Computed values

crystal & system & functional & remark & mean static dielectric constant ε_0 & a-axis static dielectric constant & b-axis static dielectric constant & ε_c(0) \\
\hline
(Ba, Hf) co-substituted perovskite SrTiO3 (6 Ba on Sr sites and 6 Hf on Ti sites per 8 formula units) & one quasi-random cell, stress-free, space group Cm, pseudocubic axes a ≤ b ≤ c, single domain at 0 K and fixed strain & DFT-LDA & the same calculation in r2SCAN+rVV10 missed its lab check; the cell is polar, so this may be a frozen ferroelectric's response; omits the quantum motion that keeps real SrTiO3 non-polar & 50.1 & 56.5 & 56.5 & 37.3 \\